Calculated properties

1. Sr3GaTi2O9 [P-3m1]: r2SCAN imaginary part of the dielectric constant due to interband transitions at 0.5 eV 3.7, imaginary part of the dielectric constant due to interband transitions at 0.75 eV 0.98, imaginary part of the dielectric constant due to interband transitions at 1 eV 0.39, imaginary part of the dielectric constant due to interband transitions at 1.25 eV 0.11, imaginary part of the dielectric constant due to interband transitions at 1.5 eV 0.05, imaginary part of the dielectric constant due to interband transitions at 2 eV 0.16
2. Sc3Rh2In3 [P-62m]: r2SCAN imaginary part of the dielectric constant due to interband transitions at 3 eV 14, imaginary part of the dielectric constant due to interband transitions at 5 eV 7.6
3. Ca8Au2N3 [C2/m]: r2SCAN imaginary part of the dielectric constant due to interband transitions at 0.5 eV 30, imaginary part of the dielectric constant due to interband transitions at 0.75 eV 28, imaginary part of the dielectric constant due to interband transitions at 1 eV 14, imaginary part of the dielectric constant due to interband transitions at 1.25 eV 5.9, imaginary part of the dielectric constant due to interband transitions at 1.5 eV 3.2, imaginary part of the dielectric constant due to interband transitions at 2 eV 2.8
4. Rb2Na(CO3)2 [R-3m]: r2SCAN imaginary part of the dielectric constant due to interband transitions at 0.5 eV 0.00, imaginary part of the dielectric constant due to interband transitions at 0.75 eV 0.00, imaginary part of the dielectric constant due to interband transitions at 1 eV 0.00, imaginary part of the dielectric constant due to interband transitions at 1.25 eV 0.32, imaginary part of the dielectric constant due to interband transitions at 1.5 eV 2.6, imaginary part of the dielectric constant due to interband transitions at 2 eV 1.5
5. SnInIr2Sr [P4/nmm, no. 129]: r2SCAN imaginary part of the dielectric constant due to interband transitions at 0.5 eV 51, imaginary part of the dielectric constant due to interband transitions at 0.75 eV 55, imaginary part of the dielectric constant due to interband transitions at 1 eV 31, imaginary part of the dielectric constant due to interband transitions at 1.25 eV 26, imaginary part of the dielectric constant due to interband transitions at 1.5 eV 22, imaginary part of the dielectric constant due to interband transitions at 2 eV 18
6. In5Te [Cmmm, no. 65]: r2SCAN imaginary part of the dielectric constant due to interband transitions at 0.5 eV 110, imaginary part of the dielectric constant due to interband transitions at 0.75 eV 100, imaginary part of the dielectric constant due to interband transitions at 1 eV 95, imaginary part of the dielectric constant due to interband transitions at 1.25 eV 63, imaginary part of the dielectric constant due to interband transitions at 1.5 eV 50, imaginary part of the dielectric constant due to interband transitions at 2 eV 29
7. AgGaSn [P4/nmm]: r2SCAN imaginary part of the dielectric constant due to interband transitions at 3 eV 9.0, imaginary part of the dielectric constant due to interband transitions at 5 eV 2.6
8. Zr2Hf3CaN6 [C2/m, no. 12]: r2SCAN imaginary part of the dielectric constant due to interband transitions at 3 eV 2.4, imaginary part of the dielectric constant due to interband transitions at 5 eV 4.6
9. Al6Ga12Cu [R-3, no. 148]: r2SCAN imaginary part of the dielectric constant due to interband transitions at 3 eV 12, imaginary part of the dielectric constant due to interband transitions at 5 eV 3.2
10. Re5Pr12C15 [P-62m, no. 189]: r2SCAN imaginary part of the dielectric constant due to interband transitions at 3 eV 16, imaginary part of the dielectric constant due to interband transitions at 5 eV 8.6
11. HfScY [Cmcm, no. 63]: r2SCAN imaginary part of the dielectric constant due to interband transitions at 3 eV 12, imaginary part of the dielectric constant due to interband transitions at 5 eV 5.3
12. ScPt2Cu [P4/mmm]: r2SCAN imaginary part of the dielectric constant due to interband transitions at 3 eV 20, imaginary part of the dielectric constant due to interband transitions at 5 eV 8.7
13. Zn5AgZr4 [P4/mmm, no. 123]: r2SCAN imaginary part of the dielectric constant due to interband transitions at 0.5 eV 52, imaginary part of the dielectric constant due to interband transitions at 0.75 eV 54, imaginary part of the dielectric constant due to interband transitions at 1 eV 42, imaginary part of the dielectric constant due to interband transitions at 1.25 eV 36, imaginary part of the dielectric constant due to interband transitions at 1.5 eV 28, imaginary part of the dielectric constant due to interband transitions at 2 eV 23
14. Pd8Sb2S [C2/m, no. 12]: r2SCAN imaginary part of the dielectric constant due to interband transitions at 0.5 eV 67, imaginary part of the dielectric constant due to interband transitions at 0.75 eV 39, imaginary part of the dielectric constant due to interband transitions at 1 eV 34, imaginary part of the dielectric constant due to interband transitions at 1.25 eV 26, imaginary part of the dielectric constant due to interband transitions at 1.5 eV 23, imaginary part of the dielectric constant due to interband transitions at 2 eV 15
15. Rh2Sr3Ge7 [Cmmm, no. 65]: r2SCAN imaginary part of the dielectric constant due to interband transitions at 0.5 eV 79, imaginary part of the dielectric constant due to interband transitions at 0.75 eV 45, imaginary part of the dielectric constant due to interband transitions at 1 eV 37, imaginary part of the dielectric constant due to interband transitions at 1.25 eV 31, imaginary part of the dielectric constant due to interband transitions at 1.5 eV 24, imaginary part of the dielectric constant due to interband transitions at 2 eV 13
16. YbZnGaAl2 [I4mm]: r2SCAN imaginary part of the dielectric constant due to interband transitions at 0.5 eV 76, imaginary part of the dielectric constant due to interband transitions at 0.75 eV 52, imaginary part of the dielectric constant due to interband transitions at 1 eV 31, imaginary part of the dielectric constant due to interband transitions at 1.25 eV 33, imaginary part of the dielectric constant due to interband transitions at 1.5 eV 17, imaginary part of the dielectric constant due to interband transitions at 2 eV 23